According to r²SCAN, the 180° domain wall on the (110) plane in tetragonal PbTiO3 (in-plane strain η1 = η2 = -1% (Voigt), polar axis along 3) (remark: the same calculation in r2SCAN+rVV10 missed its lab check) has a wall width 2ξ of a tanh profile of 2.3 Å. At the ωB97X-D3(BJ) level, gaseous SeBr2 (name: selenium dibromide) shows a harmonic wavenumber (mode 1 of 3 in ascending order) of 109 cm-1, a harmonic wavenumber (mode 2 of 3 in ascending order) of 326 cm-1 and a harmonic wavenumber (mode 3 of 3 in ascending order) of 326 cm-1. At the ωB97M-V//ωB97X-D3(BJ) level, the gas-phase dissociative ionization e⁻ + ZnMe(OSiH3) → ZnMe + SiH3O⁺ (rearranged) + 2 e⁻ (remark: not checked against measurements) shows a thermochemical threshold energy at 0 K of 10.80 eV. According to B2GP-PLYP-D3(BJ)//ωB97X-D3(BJ), the gas-phase ion-pair formation e⁻ + Fe(allyl) → Fe⁺ + allyl⁻ + e⁻ (remark: not checked against measurements; a ground state's spin is unsure) has a thermochemical threshold energy at 0 K of 8.45 eV. At the r²SCAN level, Si solute at the (11-21)[1-100] STGB in hcp Ru (substitutional at Ru site, 1.19 solute atoms/nm²) shows a shortest Si-Ru distance of 2.43 Å, a Bader charge of the Si solute of 0.47 e and an expansion normal to the boundary, relative to the clean one of -0.01 Å. According to GGA-PBEsol, LaPdPb in P-62m (r2SCAN structure) has a mean Fermi velocity of 3.73 ×10⁵ m/s. At the HSE06 level, (Li, P)-codoped w-AlN with Li on 4.17% and P on 4.17% of cation sites (zero external stress, random alloy modelled by one Al44Li2P2N48 SQS) (remark: the same calculation in r2SCAN+rVV10 missed its lab check) shows an optical permittivity perpendicular to c of 4.15 and an optical permittivity along c of 4.32. At the r2SCAN+rVV10 level, 6-atom Co cluster on clean Si(100), p(2×2) asymmetric-dimer reconstruction (most stable cluster geometry obtained, surface reaction not included) (remark: this method missed its lab check; an atom lies within the surface; a larger cell may hold a lower, longer shape; rests on an intact structure that is metastable against reacting with the surface) shows a binding energy per atom against isolated adatoms (positive if bound) of 0.38 eV, an energy to detach one atom as an isolated adatom of 0.55 eV, a binding energy per atom against free atoms (positive if bound) of 4.24 eV, an energy to split into adsorbed clusters of 4 and 2 atoms of 0.98 eV and an energy to split into adsorbed clusters of 3 and 3 atoms of 2.02 eV. According to ωB97M-V/SMD//B3LYP-D4 with 12 explicit outer waters, [TiCl2(H2O)4]+ in water (doublet state, octahedral geometry) has a total intrinsic atomic orbital charge on the outer waters of 0.55 e. According to B3LYP-D4/C-PCM, the aqueous cleavage of the Si-O bond of Si(NHSiH3)2(OH)-OSiH3 (a cluster model of silicon oxynitride) by H3PO4 (3 further explicit waters, etchant at 1 mol/L, associative path) (remark: this method missed its lab check) has a Gibbs energy rise at 25 °C (between the two points that set ωB97M-V's barrier) of 70.1 kJ/mol. According to GGA-PBEsol, wurtzite GaN with La on 16.7% of the cation sites ((0001) film at +2% biaxial strain, one quasi-random Ga40La8N48 cell, single domain) (remark: not checked against measurements) has an elastic constant C11 of 227 GPa, an elastic constant C12 of 98 GPa, an elastic constant C13 of 91 GPa, an elastic constant C33 of 251 GPa and an elastic constant C44 of 67 GPa. At the G0W0 from r2SCAN + r2SCAN relaxation energies level, Sr on Ge's site in GeSi3 in P-4m2 (an ordered alloy) (remark: a charge may not be stable; not converged with the cell's size; not checked against measurements) shows a transition level above valence band (-1/-2) of 0.99 eV.